F on Se's site beside a vacancy of Se across the layer in free-standing monolayer 2H-WSe2 by r2SCAN+rVV10 (remark: not checked against measurements) -> binding energy for neutral pair from neutral constituents (energy cost of separating the pair) 0.34 eV
Y on W's site beside a vacancy of S in free-standing monolayer 2H-WS2 by rev-vdW-DF2 (remark: not checked against measurements) -> binding energy for neutral pair from neutral constituents (energy cost of separating the pair) 0.57 eV